Calculated properties

At the r2SCAN with independent particles and HSE06's gap, where absorption reaches 1 per μm level, Sn1 Sr2 (Pnma, No. 62) (remark: 0.56 eV above the gap) shows a threshold energy hν for an absorption coefficient of 1 per micron of 0.82 eV.
At the r2SCAN+rVV10 with independent particles and HSE06's gap, where absorption reaches 1 per μm level, Cu1 In1 S5 Zn3 (P1, No. 1) shows a threshold energy hν for an absorption coefficient of 1 per micron of 2.30 eV.
At the r2SCAN with independent particles and HSE06's gap, where absorption reaches 1 per μm level, Hf1 N4 Zr2 (Pnma, No. 62) (remark: 0.33 eV above the gap) shows a threshold energy hν for an absorption coefficient of 1 per micron of 2.29 eV.
According to r2SCAN with independent particles and HSE06's gap, where absorption reaches 1 per μm, orthorhombic Ca2Si (Pnma, No. 62) (remark: 0.56 eV above the gap) has a threshold energy hν for an absorption coefficient of 1 per micron of 1.09 eV.
According to r2SCAN with independent particles and HSE06's gap, where absorption reaches 1 per μm, As3 Lu1 Zn3 (P63/mmc, No. 194) (gap: HSE06, wavelength: 589, thickness: 500) (remark: by direct transitions alone, 1.03 eV above the indirect gap) has a threshold energy hν for an absorption coefficient of 1 per micron of 1.85 eV.
According to r2SCAN with independent particles and HSE06's gap, where absorption reaches 1 per μm, CuPt-ordered Ga0.5Al0.5As has a threshold energy hν for an absorption coefficient of 1 per micron of 1.78 eV.
At the r2SCAN+U with independent particles and r2SCAN+U's gap, where absorption reaches 1 per μm level, Cu5O2(AsO4)2 (P-1) (gap: own, wavelength: 589, thickness: 30) shows a threshold energy hν for an absorption coefficient of 1 per micron of 2.10 eV.
At the r2SCAN+U with independent particles and r2SCAN+U's gap, where absorption reaches 1 per μm level, double perovskite Ca2FeWO6 (P21/c, No. 14) (gap: own, wavelength: 500, thickness: 500) (remark: by direct transitions alone, 0.16 eV above the indirect gap) shows a threshold energy hν for an absorption coefficient of 1 per micron of 1.93 eV.
According to r2SCAN+U with independent particles and HSE06's gap, where absorption reaches 1 per μm, O1 V1 (Pmmn, No. 59) (gap: HSE06, wavelength: 589, thickness: 500) (remark: by direct transitions alone, 0.63 eV above the indirect gap) has a threshold energy hν for an absorption coefficient of 1 per micron of 3.78 eV.
According to r2SCAN with independent particles and HSE06's gap, where absorption reaches 1 per μm, Ba1 Cu1 S3 Y1 (Cmcm, No. 63) (gap: HSE06, wavelength: 589, thickness: 500) (remark: by direct transitions alone, 0.64 eV above the indirect gap) has a threshold energy hν for an absorption coefficient of 1 per micron of 2.77 eV.
At the r2SCAN with independent particles and HSE06's gap, where absorption reaches 1 per μm level, Bi2W3O12 (P21/c) (gap: HSE06, wavelength: 589, thickness: 500) (remark: by direct transitions alone, 0.06 eV above the indirect gap) shows a threshold energy hν for an absorption coefficient of 1 per micron of 4.51 eV.
At the r2SCAN with independent particles and HSE06's gap, where absorption reaches 1 per μm level, Ag1 N2 P1 (I-42d, No. 122) (remark: by direct transitions alone, 1.03 eV above the indirect gap) shows a threshold energy hν for an absorption coefficient of 1 per micron of 4.41 eV.
At the r2SCAN with independent particles and HSE06's gap, where absorption reaches 1 per μm level, double perovskite Ca2AlNbO6 (remark: by direct transitions alone, 0.18 eV above the indirect gap) shows a threshold energy hν for an absorption coefficient of 1 per micron of 5.28 eV.
According to r2SCAN with independent particles and HSE06's gap, where absorption reaches 1 per μm, ordered Mg0.5Hg0.5O (R-3m, No. 166) (remark: by direct transitions alone, 0.70 eV above the indirect gap) has a threshold energy hν for an absorption coefficient of 1 per micron of 4.00 eV.